Computed values

Q: What does DFT-HSE06 give for Al substituting for Si next to F substituting for O in sinoite (disilicon dinitride oxide) (charge -1, spin 1/2, about C1 symmetry, nucleus: N with 3 Si at 1.72 to 1.75 Å, 1.75 Å from the atom with the most spin) (remark: this charge is never the stable one)?
A: The spin-up minus spin-down p occupation in the atom's PAW sphere is 0.011 electrons.

Task: estimate the DFT-HSE06 result for Al substituting for Si next to an interstitial K atom in quartz (silicon dioxide) (space group P3221) (charge +1, spin 1/2, about C1 symmetry, nucleus: O with 2 Si at 1.61 to 1.63 Å, 4.84 Å from the atom with the most spin) (remark: HSE06, which gave the structure, may spread the hole too far).
Answer: spin-up minus spin-down p occupation in the atom's PAW sphere 0.013 electrons

Q: What does DFT-HSE06 give for Si substituting for Ga next to Ti substituting for Ga in beta-gallia (space group C2/m) (charge +1, spin 1/2, on the Ga site with 4 O at a mean 1.84 Å and the Ga site with 6 O at a mean 2.00 Å, about Cs symmetry, nucleus: O with 2 Ga at 1.85 Å and 1 Ti at 1.96 Å, 1.96 Å from the atom with the most spin)?
A: The spin-up minus spin-down p occupation in the atom's PAW sphere is -0.009 electrons.

Q: What does DFT-HSE06 give for Co substituting for Al in corundum (aluminium oxide) (charge -2, spin 1, about C3 symmetry, nucleus: O with 3 Al at 1.78 to 1.90 Å and 1 Co at 2.18 Å, 2.18 Å from the atom with the most spin, mean of 3 alike)?
A: The spin-up minus spin-down p occupation in the atom's PAW sphere is 0.017 electrons.

Task: estimate the DFT-HSE06 result for N substituting for O next to Y substituting for Zr in zirconium orthosilicate (space group I41/amd) (charge 0, spin 1, about Cs symmetry, nucleus: O with 1 Si at 1.63 Å and 2 Zr at 2.15 to 2.30 Å, 2.6 Å from the atom with the most spin, mean of 2 alike).
Answer: spin-up minus spin-down p occupation in the atom's PAW sphere 0.054 electrons

Q: What does DFT-HSE06 give for Li substituting for Al in wurtzite aluminum nitride (space group P63mc) (charge +1, spin 3/2, about C3v symmetry, nucleus: N with 4 Al at 1.88 to 1.90 Å, 2.93 Å from the atom with the most spin, mean of 6 alike)?
A: The spin-up minus spin-down p occupation in the atom's PAW sphere is 0.033 electrons.

Task: estimate the DFT-HSE06 result for Be substituting for Ga next to Be substituting for Ga in hexagonal gallium(III) nitride (charge -1, spin 1/2, about Cs symmetry, nucleus: N with 1 Be at 1.77 Å and 2 Ga at 1.94 Å, with the most spin).
Answer: spin-up minus spin-down p occupation in the atom's PAW sphere 0.524 electrons

Task: estimate the DFT-HSE06 result for F on O's site next to Mg on Zr's site in monoclinic ZrO2 (space group P21/c) (charge 0, spin 1/2, on the O site with 3 Zr at a mean 2.09 Å, about C1 symmetry, nucleus: O with 2 Zr at 2.01 to 2.02 Å and 1 Mg at 2.15 Å, 2.73 Å from the atom with the most spin) (remark: this charge is never the stable one).
Answer: spin-up minus spin-down p occupation in the atom's PAW sphere 0.027 electrons

Q: What does DFT-HSE06 give for B substituting for Si next to an interstitial H atom in zircon-type hafnium orthosilicate (charge -1, spin 1/2, about C1 symmetry, nucleus: O with 1 B at 1.44 Å and 2 Hf at 2.12 to 2.26 Å, 1.44 Å from the atom with the most spin) (remark: this charge is never the stable one)?
A: The spin-up minus spin-down p occupation in the atom's PAW sphere is 0.022 electrons.

Task: estimate the DFT-HSE06 result for Si substituting for Y next to Zr substituting for Y in C-type yttrium(III) oxide (charge +1, spin 1/2, on the Y site with 6 O at a mean 2.28 Å and the Y site with 6 O at a mean 2.28 Å, about C1 symmetry, nucleus: O with 1 Si at 1.66 Å, 2 Y at 2.49 to 2.66 Å and 1 Zr at 2.76 Å, 2.76 Å from the atom with the most spin) (remark: this charge is never the stable one).
Answer: spin-up minus spin-down p occupation in the atom's PAW sphere 0.009 electrons

Task: estimate the DFT-HSE06 result for Sr substituting for Hf next to a vacant O site in monoclinic hafnium dioxide (space group P21/c) (charge -1, spin 1/2, on the O site with 3 Hf at a mean 2.08 Å, about C1 symmetry, nucleus: O with 4 Hf at 2.17 to 2.28 Å, 2.18 Å from the atom with the most spin).
Answer: spin-up minus spin-down p occupation in the atom's PAW sphere 0.022 electrons

Task: estimate the DFT-HSE06 result for Al substituting for La next to Zr substituting for La in hexagonal lanthanum(III) oxide (space group P-3m1) (charge 0, spin 1/2, about Cs symmetry, nucleus: O with 1 Al at 1.84 Å, 1 Zr at 2.20 Å and 2 La at 2.49 Å, 2.2 Å from the atom with the most spin) (remark: this charge is never the stable one).
Answer: spin-up minus spin-down p occupation in the atom's PAW sphere 0.002 electrons

Task: estimate the DFT-HSE06 result for Al substituting for B next to a N-on-B antisite in hexagonal boron nitride (at the measured lattice, charge -1, spin 1/2, about C1 symmetry, nucleus: N with 3 B at 1.44 to 1.50 Å, 1.5 Å from the atom with the most spin) (remark: this charge is never the stable one; a lower, rearranged state exists).
Answer: spin-up minus spin-down p occupation in the atom's PAW sphere 0.044 electrons

Task: estimate the DFT-HSE06 result for Al substituting for Hf next to La substituting for Hf in HZO (space group Pc) (polar orthorhombic phase, Hf and Zr in alternate (001) planes, charge -1, spin 1/2, about C1 symmetry, nucleus: O with 1 Al at 1.88 Å, 1 Zr at 2.28 Å and 1 La at 2.60 Å, with the most spin) (remark: this charge is never the stable one).
Answer: spin-up minus spin-down p occupation in the atom's PAW sphere 0.518 electrons

Task: estimate the DFT-HSE06 result for B substituting for Mg next to an interstitial H atom in B1 magnesia (charge +1, spin 1/2, about Cs symmetry, nucleus: O with 1 B at 1.51 Å and 5 Mg at 2.10 to 2.38 Å, 1.51 Å from the atom with the most spin, mean of 2 alike) (remark: this charge is never the stable one).
Answer: spin-up minus spin-down p occupation in the atom's PAW sphere 0.038 electrons

Task: estimate the DFT-HSE06 result for N substituting for O next to Sn substituting for In in c-indium sesquioxide (charge +1, spin 1/2, on the In site with 6 O at a mean 2.18 Å, about C1 symmetry, nucleus: O with 4 In at 2.16 to 2.23 Å, 2.81 Å from the atom with the most spin).
Answer: spin-up minus spin-down p occupation in the atom's PAW sphere 0.040 electrons

Q: What does DFT-HSE06 give for Nb substituting for Sn next to a vacant Sn site in rutile stannic oxide (space group P42/mnm) (charge -2, spin 1/2, about C1 symmetry, nucleus: O with 3 Sn at 2.07 to 2.08 Å, 2.62 Å from the atom with the most spin)?
A: The spin-up minus spin-down p occupation in the atom's PAW sphere is 0.058 electrons.

Task: estimate the DFT-HSE06 result for Hg substituting for Ge in tetragonal germanium oxide (charge 0, spin 1, about D2h symmetry, nucleus: O with 3 Ge at 1.87 to 1.89 Å, 4.37 Å from the atom with the most spin, mean of 2 alike).
Answer: spin-up minus spin-down p occupation in the atom's PAW sphere 0.024 electrons

Q: What does DFT-HSE06 give for Ag substituting for Zn next to a vacant Zn site in B4 zinc(II) oxide (charge +1, spin 1, about C1 symmetry, nucleus: O with 3 Zn at 1.96 to 2.00 Å and 1 Ag at 2.25 Å, 6.22 Å from the atom with the most spin) (remark: the ground state is unsure)?
A: The spin-up minus spin-down p occupation in the atom's PAW sphere is 0.142 electrons.

Task: estimate the DFT-HSE06 result for Cr substituting for Ti in anatase titania (space group I41/amd) (charge +1, spin 1/2, about Cs symmetry, nucleus: O with 1 Cr at 1.78 Å and 2 Ti at 2.02 to 2.03 Å, 1.78 Å from the atom with the most spin).
Answer: spin-up minus spin-down p occupation in the atom's PAW sphere -0.034 electrons